As measured, unstrained MnAl (τ, P4/mmm) has an ordered moment of 1.94 μB (for Mn). When manganese aluminum (space group P4/mmm) (+3% uniaxial strain along [110], other dimensions held) is calculated with r²SCAN, the density of states within about 0.2 eV of the Fermi energy is 0.538 states/eV per atom, the average electron speed at the Fermi level is 5.026 10⁵ m/s, the electron spin polarization in an energy window around E$_F$ is -46.79 %, the max. atomic spin moment m$_s$ is 2.791 μ_B, the strain energy is 7.505 meV per atom and the uniaxial normal stress (compression negative) is 6.065 GPa. We ran r²SCAN+D3(BJ)-ATM+SOC on scandium antimonide (space group P6$_3$/mmc) (started as wurtzite) and found that its calculated bandgap energy is 0.00 eV. When MoWPt$_4$ (space group C2/m) (+0.8% biaxial strain in the (100) plane) is calculated with r²SCAN, the cell volume per atom is 15.3 Å^3/atom. We ran r²SCAN on Sr2ZrPbO6 (space group Pmna) and found that its ΔH$_f$ is -2.75 eV atom⁻¹.